Computed values

Calculations on the (001) surface of CsLaRu4As4 (P4/mmm) with PBE yield a work function φ of 1.10 eV.
Calculations on CeRu2C2 (Fddd) with r²SCAN yield a largest atomic magnetic moment of 0.84 μB, a volume magnetization μ0M of 0.00 T, a Fermi-level spin polarization magnitude of 0.0 % and an energy of the lowest non-ferromagnetic order relative to the ferromagnetic state of -11 meV per magnetic atom.
Calculations on CoBe3Al2 (R3m) with r²SCAN yield a net magnetization of 0.00 μB/atom.
With r²SCAN, we obtain for Y2Ti5AlSi2 (I4/mmm) a crystal density of 4.35 g/cc, a formation energy ΔEcp relative to the most competing phases of 22 meV/atom, a cohesive energy of the solid of 5.00 eV atom⁻¹ and a density of states at the Fermi level of 0.49 per eV per atom.